{"compound": "V(100) [Im-3m]/TiC(100) [Fm-3m] stack", "method": "r2SCAN+rVV10", "work of separation [J/m2]": 4.90, "shortest film–substrate distance [Å]": 1.98, "ΔΦ (film relative to the substrate) [eV]": -0.748}
{"compound": "R-3m PdCoO2(0001) on Fm-3m ScB12(110)", "method": "r2SCAN+rVV10", "work of separation [J/m2]": 4.97, "shortest film–substrate distance [Å]": 2.01, "ΔΦ (film relative to the substrate) [eV]": 0.510}